1. Pt4Pd4Ga (I4/mmm): r2SCAN ΔH_f -0.25 eV/atom